compound, symmetry, system, functional, result
α-AlF3, R-3c, "neutral F vacancy, F-rich", r2SCAN meta-GGA, defect formation energy (no ionic relaxation) 7.32 eV; change in total magnetic moment 1 μ_B
L12 Fe3Ga, Pm-3m, "neutral Fe vacancy, Fe-rich", r2SCAN meta-GGA, defect formation energy (no ionic relaxation) 1.76 eV; change in total magnetic moment -1.6 μ_B
V5Si3, I4/mcm, "neutral vanadium vacancy, vanadium-rich environment, crystallographic site 16k at (x, y, z) = (0.07, 0.22, 0)", r2SCAN meta-GGA, defect formation energy (no ionic relaxation) 3.23 eV; change in total magnetic moment 0.0 μ_B
L12 LuAl3, Pm-3m, "neutral Al vacancy, Al-rich", r2SCAN meta-GGA, defect formation energy (no ionic relaxation) 1.56 eV
BiGaTeO6, P312, "neutral Bi vacancy, under bismuth-rich conditions", r2SCAN meta-GGA, defect formation energy (no ionic relaxation) 9.06 eV
Pt2Al3, P-3m1, "neutral Al vacancy, Wyckoff 1a, (x, y, z) = (0, 0, 0), Al-rich chemical potentials", r2SCAN meta-GGA, defect formation energy (no ionic relaxation) 2.55 eV; change in total magnetic moment 0.0 μ_B
Pd8Al21, I41/a, "neutral Pd vacancy, site 16f at 0.1 0.46 0.67, Pd-rich", r2SCAN meta-GGA, defect formation energy (no ionic relaxation) 3.32 eV; change in total magnetic moment 0.0 μ_B
MoPt, Pmma, "neutral Mo vacancy, under molybdenum-rich conditions", r2SCAN meta-GGA, defect formation energy (no ionic relaxation) 1.91 eV; change in total magnetic moment 0.0 μ_B